Computed values

Crystal	System	Functional	Remark	Result
4-layer stack of InSe in AbbA BccB AbbA BccB stacking	sites lettered from the bottom, anions in capitals	optB86b-vdW	not checked against measurements	valence band maximum relative to the vacuum above -5.606 eV; conduction band minimum relative to the vacuum above -4.935 eV
Br-transfer step from adsorbed AlBr₂ to the W(110) surface, AlBr₂* → AlBr* + Br*	-	rev-vdW-DF2	this method missed its lab check; a bond is so stretched that an adsorbate may be little more than its pieces; the barrier may be far too high, as the path may not begin at the reactant's lowest pose; the path may not begin at the reactant's pose; the saddle is mainly another motion than the bond's breaking	activation barrier from the adsorbed reactant 0.39 eV
dissociation of SiCl₂CH₃* into SiClCH₃* and Cl* on the Si-terminated TiSi(210) surface (lattice parameters b < c < a)	-	RPBE//rev-vdW-DF2	not checked against measurements	reaction energy (each species adsorbed separately) -0.11 eV
an adlayer of SiH on Ir(111)	1.03 nm² cell	r2SCAN+rVV10//rev-vdW-DF2	lies above a mixture of thinner and denser layers in rev-vdW-DF2	mean formation energy per adsorbate (11.6 per nm², against SiH4(g) and H2(g)) -1.60 eV; mean formation energy per adsorbate (13.6 per nm², against SiH4(g) and H2(g)) -1.24 eV